LiHg2Al2 (space group P4/nmm, No. 129) | PBE | computed band gap 0.00 eV
VCo8Ni3Ga4 (space group R-3m) | PBE | formation energy -0.15 eV per atom
Cu2CN2 (space group I4/mmm, No. 139) | WC | lowest optical phonon at the zone centre (negative if imaginary) 37.13 cm⁻¹
ZrAl3-type Pd3Tl (space group I4/mmm), +1% biaxial strain in the (110) plane | PET-OMAD-S (machine-learned potential) | energy relative to the unstrained cell 1.828 meV/atom | mean in-plane stress, positive in tension 1.828 GPa